First-principles data

We ran r²SCAN on Ca4MgZnP2As2 (Cm) and found that its mean high-frequency relative permittivity is 8.095 and its zero-frequency electronic refractive index (directional average) is 2.845.